Computed values

* alpha-zirconium nitride chloride: r2SCAN+rVV10 splitting between the top two valence bands at the VBM 0.97 eV, minimum interband spacing to the next-higher band over near-edge electron states 1.05 eV, minimum splitting between the top two valence bands near the VBM 0.93 eV, mean in-plane effective mass of holes m$_h$* 0.51 m_0
* KCuBeSiSe$_4$ (#40): r2SCAN+rVV10 splitting between the top two valence bands at the VBM 0.92 eV, minimum interband spacing to the next-higher band over near-edge electron states 0.59 eV, minimum splitting between the top two valence bands near the VBM 0.54 eV